Calculated properties

1. amorphous In-Ga-Zn-O (In:Ga:Zn = 1:4:1), In atom (neighbours O at 2.06, 2.07, 2.10 and 2.13 Å; nearest metal Ga at 3.27 Å; 4.16 Å from the defect) at an O vacancy (charge +1; the missing O was bonded to 1 In, 1 Ga and 1 Zn; nearest metals In at 2.0 Å, Ga at 2.1 Å, Zn at 2.2 Å, Ga at 3.3 Å and Ga at 3.7 Å): LAK on r²SCAN geometries (remark: not checked against measurements; a learned potential made the glass; the isotropic part lacks core polarization; this form is never the stable one in HSE06) isotropic ¹¹⁵In hyperfine coupling 26.5 MHz, principal ¹¹⁵In hyperfine value (smallest in size) 26.2 MHz, principal ¹¹⁵In hyperfine value (middle in size) 26.3 MHz, principal ¹¹⁵In hyperfine value (largest in size) 27.1 MHz
2. amorphous indium gallium oxide with an atomic In:Ga ratio of 1:1, In atom (neighbours O at 2.09, 2.10, 2.11, 2.13, 2.23 and 2.31 Å; nearest metal Ga at 2.99 Å; 2.71 Å from the defect) at interstitial H (charge 0; as H on metal; nearest metals Ga at 1.9 Å, Ga at 2.5 Å, In at 2.7 Å, Ga at 2.7 Å and In at 2.7 Å): LAK on r²SCAN geometries (remark: a learned potential made the glass; the isotropic part lacks core polarization; this form is never the stable one in HSE06) isotropic ¹¹⁵In hyperfine coupling -64.2 MHz, principal ¹¹⁵In hyperfine value (smallest in size) -62.2 MHz, principal ¹¹⁵In hyperfine value (middle in size) -62.7 MHz, principal ¹¹⁵In hyperfine value (largest in size) -67.6 MHz
3. amorphous In-Ga oxide (In:Ga = 3:1), In atom (neighbours O at 2.07, 2.12, 2.17, 2.27 and 2.30 Å; nearest metal Ga at 3.10 Å; 4.79 Å from the defect) at an O vacancy (charge +1; the missing O was bonded to 2 In and 1 Ga; nearest metals Ga at 1.8 Å, In at 2.5 Å, In at 2.6 Å, Ga at 2.9 Å and In at 3.6 Å): r2SCAN (remark: not checked against measurements; a learned potential made the glass; it may ionize in a larger cell; this method's Ga and In couplings were 30 to 70% too small in two measured radicals; the isotropic part lacks core polarization; this form is never the stable one in HSE06) isotropic ¹¹⁵In hyperfine coupling 51.4 MHz, principal ¹¹⁵In hyperfine value (smallest in size) 49.8 MHz, principal ¹¹⁵In hyperfine value (middle in size) 50.5 MHz, principal ¹¹⁵In hyperfine value (largest in size) 53.9 MHz
4. amorphous InGaZnO4, In atom (neighbours O at 2.08, 2.09, 2.14, 2.25, 2.30 and 2.47 Å; nearest metal Zn at 3.19 Å; 5.2 Å from the defect) at an O vacancy (charge +1; the missing O was bonded to 2 In, 1 Ga and 1 Zn; nearest metals Ga at 1.7 Å, In at 2.4 Å, Zn at 2.6 Å, In at 2.8 Å and Zn at 3.2 Å): HSE06 on r²SCAN geometries (remark: not checked against measurements; a learned potential made the glass; this method's Ga and In couplings were 30 to 70% too small in two measured radicals; the isotropic part lacks core polarization; this form is never the stable one in HSE06) isotropic ¹¹⁵In hyperfine coupling 52.7 MHz, principal ¹¹⁵In hyperfine value (smallest in size) 51.4 MHz, principal ¹¹⁵In hyperfine value (middle in size) 51.4 MHz, principal ¹¹⁵In hyperfine value (largest in size) 55.4 MHz
5. amorphous In-Ga-Zn-O (In:Ga:Zn = 1:1:2), In atom (neighbours O at 2.01, 2.11, 2.20, 2.25 and 2.26 Å; nearest metal Zn at 2.96 Å; 2.32 Å from the defect) at an O vacancy (charge +1; the missing O was bonded to 1 In, 1 Ga and 2 Zn; nearest metals Zn at 1.7 Å, Zn at 2.0 Å, In at 2.3 Å, Ga at 2.9 Å and Ga at 3.7 Å): LAK on r²SCAN geometries (remark: not checked against measurements; a learned potential made the glass; the isotropic part lacks core polarization; this form is never the stable one in HSE06) isotropic ¹¹⁵In hyperfine coupling 24.0 MHz, principal ¹¹⁵In hyperfine value (smallest in size) 6.0 MHz, principal ¹¹⁵In hyperfine value (middle in size) 12.0 MHz, principal ¹¹⁵In hyperfine value (largest in size) 55.0 MHz
6. amorphous In-Ga-Zn oxide (In:Ga:Zn = 2:1:1), In atom (neighbours O at 2.13, 2.15, 2.21, 2.23, 2.27 and 2.37 Å; nearest metal Zn at 3.08 Å; 4.11 Å from the defect) at an O vacancy (charge +1; the missing O was bonded to 1 In, 1 Ga and 1 Zn; nearest metals Ga at 1.7 Å, In at 1.9 Å, Zn at 2.0 Å, Ga at 3.2 Å and Zn at 3.5 Å): r2SCAN (remark: not checked against measurements; a learned potential made the glass; this method's Ga and In couplings were 30 to 70% too small in two measured radicals; the isotropic part lacks core polarization; this form is never the stable one in HSE06) isotropic ¹¹⁵In hyperfine coupling 52.8 MHz, principal ¹¹⁵In hyperfine value (smallest in size) 51.9 MHz, principal ¹¹⁵In hyperfine value (middle in size) 52.1 MHz, principal ¹¹⁵In hyperfine value (largest in size) 54.6 MHz
7. amorphous indium zinc oxide with an atomic In:Zn ratio of 1:3, In atom (neighbours O at 2.07, 2.10, 2.13, 2.19 and 2.27 Å; nearest metal Zn at 2.98 Å; 4.03 Å from the defect) at an O vacancy (charge +1; the missing O was bonded to 2 In and 2 Zn; nearest metals Zn at 1.8 Å, In at 2.1 Å, Zn at 2.2 Å, In at 2.9 Å and Zn at 3.0 Å): r2SCAN (remark: not checked against measurements; a learned potential made the glass; it may ionize in a larger cell; this method's Ga and In couplings were 30 to 70% too small in two measured radicals; the isotropic part lacks core polarization; this form is never the stable one in HSE06) isotropic ¹¹⁵In hyperfine coupling 53.6 MHz, principal ¹¹⁵In hyperfine value (smallest in size) 51.9 MHz, principal ¹¹⁵In hyperfine value (middle in size) 52.4 MHz, principal ¹¹⁵In hyperfine value (largest in size) 56.5 MHz
8. amorphous In-Ga-Zn-O (In:Ga:Zn = 3:2:1), In atom (neighbours O at 2.05, 2.07, 2.11, 2.18, 2.58 and 2.58 Å; nearest metal In at 3.32 Å; 3.31 Å from the defect) at interstitial H (charge 0; as H on metal; nearest metals Zn at 1.7 Å, Zn at 2.3 Å, Ga at 2.9 Å, Ga at 3.2 Å and Ga at 3.3 Å): LAK on r²SCAN geometries (remark: a learned potential made the glass; the structure isn't a minimum in HSE06; the isotropic part lacks core polarization; this form is never the stable one in HSE06) isotropic ¹¹⁵In hyperfine coupling -24.7 MHz, principal ¹¹⁵In hyperfine value (smallest in size) -24.0 MHz, principal ¹¹⁵In hyperfine value (middle in size) -24.3 MHz, principal ¹¹⁵In hyperfine value (largest in size) -25.8 MHz
9. amorphous In2O3, In atom (neighbours O at 2.11, 2.13, 2.14, 2.14 and 2.25 Å; nearest metal In at 3.18 Å; 2.17 Å from the defect) at an O vacancy (charge +1; the missing O was bonded to 4 In; nearest metals In at 1.9 Å, In at 2.2 Å, In at 2.2 Å, In at 2.7 Å and In at 4.0 Å): HSE06 on r²SCAN geometries (remark: not checked against measurements; a learned potential made the glass; it may ionize in a larger cell; this method's Ga and In couplings were 30 to 70% too small in two measured radicals; the isotropic part lacks core polarization; this form is never the stable one in HSE06) isotropic ¹¹⁵In hyperfine coupling 191 MHz, principal ¹¹⁵In hyperfine value (smallest in size) 180 MHz, principal ¹¹⁵In hyperfine value (middle in size) 182 MHz, principal ¹¹⁵In hyperfine value (largest in size) 210 MHz
10. amorphous In-Ga-Zn-O (In:Ga:Zn = 4:2:3), In atom (neighbours O at 2.12, 2.19, 2.19, 2.23, 2.24 and 2.47 Å; nearest metal Zn at 3.09 Å; 4.97 Å from the defect) at an O vacancy (charge +1; the missing O was bonded to 3 In and 1 Zn; nearest metals Zn at 2.0 Å, In at 2.1 Å, In at 2.6 Å, In at 3.1 Å and Zn at 3.6 Å): LAK on r²SCAN geometries (remark: not checked against measurements; a learned potential made the glass; it may ionize in a larger cell; the isotropic part lacks core polarization; this form is never the stable one in HSE06) isotropic ¹¹⁵In hyperfine coupling 189 MHz, principal ¹¹⁵In hyperfine value (smallest in size) 184 MHz, principal ¹¹⁵In hyperfine value (middle in size) 185 MHz, principal ¹¹⁵In hyperfine value (largest in size) 199 MHz
11. amorphous In-Ga-Zn-O (In:Ga:Zn = 5:1:3), In atom (neighbours O at 2.09, 2.12, 2.14, 2.17 and 2.29 Å; nearest metal In at 3.03 Å; 2.27 Å from the defect) at an O vacancy (charge +1; the missing O was bonded to 4 In; nearest metals In at 2.0 Å, In at 2.0 Å, In at 2.3 Å, In at 3.6 Å and In at 3.7 Å): HSE06 on r²SCAN geometries (remark: not checked against measurements; a learned potential made the glass; it may ionize in a larger cell; this method's Ga and In couplings were 30 to 70% too small in two measured radicals; the isotropic part lacks core polarization; this form is never the stable one in HSE06) isotropic ¹¹⁵In hyperfine coupling 383 MHz, principal ¹¹⁵In hyperfine value (smallest in size) 356 MHz, principal ¹¹⁵In hyperfine value (middle in size) 360 MHz, principal ¹¹⁵In hyperfine value (largest in size) 433 MHz
12. amorphous In-Ga-Zn-O (In:Ga:Zn = 2:3:1), In atom (neighbours O at 2.16, 2.18, 2.20, 2.24, 2.30 and 2.32 Å; nearest metal Ga at 3.12 Å; 2.5 Å from the defect) at an O vacancy (charge +1; the missing O was bonded to 3 In; nearest metals In at 2.0 Å, In at 2.1 Å, In at 2.5 Å, Zn at 3.4 Å and Ga at 3.5 Å): LAK on r²SCAN geometries (remark: not checked against measurements; a learned potential made the glass; the isotropic part lacks core polarization; this form is never the stable one in HSE06) isotropic ¹¹⁵In hyperfine coupling 68.0 MHz, principal ¹¹⁵In hyperfine value (smallest in size) 65.0 MHz, principal ¹¹⁵In hyperfine value (middle in size) 66.0 MHz, principal ¹¹⁵In hyperfine value (largest in size) 74.0 MHz
13. amorphous indium zinc oxide with an atomic In:Zn ratio of 1:2, In atom (neighbours O at 2.06, 2.07, 2.08 and 2.09 Å; H at 1.96 Å; nearest metal Zn at 2.85 Å; 1.96 Å from the defect) at interstitial H (charge 0; as H on metal; nearest metals Zn at 1.7 Å, In at 2.0 Å, Zn at 2.3 Å, In at 2.8 Å and In at 2.9 Å): HSE06 on r²SCAN geometries (remark: a learned potential made the glass; the structure isn't a minimum in HSE06; this method's Ga and In couplings were 30 to 70% too small in two measured radicals; the isotropic part lacks core polarization; this form is never the stable one in HSE06) isotropic ¹¹⁵In hyperfine coupling -295 MHz, principal ¹¹⁵In hyperfine value (smallest in size) -258 MHz, principal ¹¹⁵In hyperfine value (middle in size) -308 MHz, principal ¹¹⁵In hyperfine value (largest in size) -321 MHz
14. amorphous In-Ga-Zn-O (In:Ga:Zn = 3:1:1), In atom (neighbours O at 2.08, 2.08, 2.11, 2.28, 2.37 and 2.60 Å; nearest metal Zn at 3.09 Å; 4.84 Å from the defect) at an O vacancy (charge +1; the missing O was bonded to 2 In and 1 Ga; nearest metals Ga at 1.8 Å, In at 2.0 Å, In at 2.9 Å, In at 3.3 Å and Zn at 3.3 Å): r2SCAN (remark: not checked against measurements; a learned potential made the glass; this method's Ga and In couplings were 30 to 70% too small in two measured radicals; the isotropic part lacks core polarization; this form is never the stable one in HSE06) isotropic ¹¹⁵In hyperfine coupling 143 MHz, principal ¹¹⁵In hyperfine value (smallest in size) 142 MHz, principal ¹¹⁵In hyperfine value (middle in size) 142 MHz, principal ¹¹⁵In hyperfine value (largest in size) 146 MHz
15. amorphous indium zinc oxide with an atomic In:Zn ratio of 1:5, metal with the most spin at an O vacancy (charge +1): HSE06 on r²SCAN geometries (remark: not checked against measurements; a learned potential made the glass; this method's Ga and In couplings were 30 to 70% too small in two measured radicals; the isotropic part lacks core polarization; such forms are almost never the stable ones; most sites may ionize in a larger cell) isotropic ¹¹⁵In hyperfine coupling (mean over 5 sites where that is In) 2414 MHz, isotropic ¹¹⁵In hyperfine coupling (lowest of 5 sites where that is In) 1142 MHz, isotropic ¹¹⁵In hyperfine coupling (highest of 5 sites where that is In) 4145 MHz, scatter (1σ) of the isotropic ¹¹⁵In hyperfine coupling (over 5 sites where that is In) 1098 MHz
16. amorphous In-Zn oxide (In:Zn = 5:1), In atom (neighbours O at 2.09, 2.11, 2.13, 2.13 and 2.16 Å; nearest metal In at 3.28 Å; 4.83 Å from the defect) at an O vacancy (charge +1; the missing O was bonded to 1 In and 2 Zn; nearest metals In at 1.7 Å, Zn at 2.1 Å, Zn at 2.7 Å, In at 3.6 Å and In at 3.6 Å): LAK on r²SCAN geometries (remark: not checked against measurements; a learned potential made the glass; the isotropic part lacks core polarization; this form is never the stable one in HSE06) isotropic ¹¹⁵In hyperfine coupling 93.0 MHz, principal ¹¹⁵In hyperfine value (smallest in size) 88.0 MHz, principal ¹¹⁵In hyperfine value (middle in size) 88.0 MHz, principal ¹¹⁵In hyperfine value (largest in size) 102 MHz
17. amorphous In-Ga-Zn oxide (In:Ga:Zn = 5:1:6), In atom (neighbours O at 2.08, 2.11, 2.14, 2.17 and 2.20 Å; nearest metal Zn at 3.06 Å; 4.86 Å from the defect) at an O vacancy holding one H (charge 0; as H on metal; the missing O was bonded to 2 In and 2 Zn; nearest metals In at 2.0 Å, Zn at 2.0 Å, In at 2.2 Å, Zn at 2.7 Å and Ga at 3.6 Å): LAK on r²SCAN geometries (remark: not checked against measurements; a learned potential made the glass; the isotropic part lacks core polarization; this form is never the stable one in HSE06) isotropic ¹¹⁵In hyperfine coupling 23.3 MHz, principal ¹¹⁵In hyperfine value (smallest in size) 22.1 MHz, principal ¹¹⁵In hyperfine value (middle in size) 22.2 MHz, principal ¹¹⁵In hyperfine value (largest in size) 25.5 MHz
18. amorphous In-Ga-Zn oxide (In:Ga:Zn = 2:1:2), In atom (neighbours O at 2.07, 2.08, 2.14, 2.27 and 2.29 Å; nearest metal Ga at 3.00 Å; 5.42 Å from the defect) at an O vacancy (charge +1; the missing O was bonded to 2 In, 1 Ga and 1 Zn; nearest metals Ga at 1.8 Å, Zn at 1.9 Å, In at 2.7 Å, In at 2.8 Å and Zn at 3.3 Å): LAK on r²SCAN geometries (remark: not checked against measurements; a learned potential made the glass; the isotropic part lacks core polarization; this form is never the stable one in HSE06) isotropic ¹¹⁵In hyperfine coupling 28.4 MHz, principal ¹¹⁵In hyperfine value (smallest in size) 27.7 MHz, principal ¹¹⁵In hyperfine value (middle in size) 28.2 MHz, principal ¹¹⁵In hyperfine value (largest in size) 29.2 MHz
19. amorphous indium zinc oxide with an atomic In:Zn ratio of 1:1, In atom (neighbours O at 2.08, 2.12, 2.12, 2.13 and 2.25 Å; nearest metal In at 3.20 Å; 4.37 Å from the defect) at an O vacancy (charge +1; the missing O was bonded to 3 In; nearest metals In at 2.2 Å, In at 2.2 Å, In at 2.4 Å, Zn at 3.2 Å and Zn at 3.4 Å): HSE06 on r²SCAN geometries (remark: not checked against measurements; a learned potential made the glass; it may ionize in a larger cell; this method's Ga and In couplings were 30 to 70% too small in two measured radicals; the isotropic part lacks core polarization; this form is never the stable one in HSE06) isotropic ¹¹⁵In hyperfine coupling 105 MHz, principal ¹¹⁵In hyperfine value (smallest in size) 101 MHz, principal ¹¹⁵In hyperfine value (middle in size) 102 MHz, principal ¹¹⁵In hyperfine value (largest in size) 111 MHz
20. amorphous indium zinc oxide with an atomic In:Zn ratio of 2:1, In atom (neighbours O at 2.09, 2.13 and 2.15 Å; H at 2.02 Å; nearest metal Zn at 2.96 Å; 1.73 Å from the defect) with the most spin in its sphere at an O vacancy holding one H (charge 0; as H on metal; the missing O was bonded to 3 In; nearest metals In at 1.7 Å, Zn at 2.4 Å, In at 2.5 Å, Zn at 2.5 Å and Zn at 3.2 Å): LAK on r²SCAN geometries (remark: not checked against measurements; a learned potential made the glass; the structure isn't a minimum in HSE06; it may ionize in a larger cell; the isotropic part lacks core polarization; this form is never the stable one in HSE06) isotropic ¹¹⁵In hyperfine coupling 3583 MHz, principal ¹¹⁵In hyperfine value (smallest in size) 3464 MHz, principal ¹¹⁵In hyperfine value (middle in size) 3472 MHz, principal ¹¹⁵In hyperfine value (largest in size) 3813 MHz
21. amorphous indium gallium oxide with an atomic In:Ga ratio of 1:5, In atom (neighbours O at 2.04, 2.06, 2.10, 2.18 and 2.30 Å; nearest metal Ga at 3.25 Å; 5.19 Å from the defect) at an O vacancy (charge +1; the missing O was bonded to 1 In and 2 Ga; nearest metals Ga at 1.5 Å, Ga at 2.0 Å, In at 2.5 Å, Ga at 3.3 Å and Ga at 3.6 Å): r2SCAN (remark: not checked against measurements; a learned potential made the glass; this method's Ga and In couplings were 30 to 70% too small in two measured radicals; the isotropic part lacks core polarization; this form is never the stable one in HSE06) isotropic ¹¹⁵In hyperfine coupling 154 MHz, principal ¹¹⁵In hyperfine value (smallest in size) 151 MHz, principal ¹¹⁵In hyperfine value (middle in size) 151 MHz, principal ¹¹⁵In hyperfine value (largest in size) 160 MHz
22. amorphous In-Ga-Zn-O (In:Ga:Zn = 3:1:2), In atom (neighbours O at 2.05, 2.11, 2.18 and 2.28 Å; nearest metal Zn at 2.91 Å; 2.23 Å from the defect) at an O vacancy (charge +1; the missing O was bonded to 2 In and 1 Ga; nearest metals Ga at 1.7 Å, In at 2.2 Å, In at 2.4 Å, Ga at 3.2 Å and Zn at 3.4 Å): HSE06 on r²SCAN geometries (remark: not checked against measurements; a learned potential made the glass; it may ionize in a larger cell; this method's Ga and In couplings were 30 to 70% too small in two measured radicals; the isotropic part lacks core polarization; this form is never the stable one in HSE06) isotropic ¹¹⁵In hyperfine coupling 937 MHz, principal ¹¹⁵In hyperfine value (smallest in size) 885 MHz, principal ¹¹⁵In hyperfine value (middle in size) 891 MHz, principal ¹¹⁵In hyperfine value (largest in size) 1034 MHz
23. amorphous In-Ga-Zn-O (In:Ga:Zn = 4:1:1), In atom (neighbours O at 2.06, 2.10, 2.10, 2.14 and 2.29 Å; nearest metal Ga at 3.06 Å; 5.05 Å from the defect) at an O vacancy (charge +1; the missing O was bonded to 4 In; nearest metals In at 2.2 Å, In at 2.3 Å, In at 2.5 Å, In at 2.7 Å and Ga at 3.3 Å): HSE06 on r²SCAN geometries (remark: not checked against measurements; a learned potential made the glass; it may ionize in a larger cell; this method's Ga and In couplings were 30 to 70% too small in two measured radicals; the isotropic part lacks core polarization; this form is never the stable one in HSE06) isotropic ¹¹⁵In hyperfine coupling 177 MHz, principal ¹¹⁵In hyperfine value (smallest in size) 173 MHz, principal ¹¹⁵In hyperfine value (middle in size) 173 MHz, principal ¹¹⁵In hyperfine value (largest in size) 185 MHz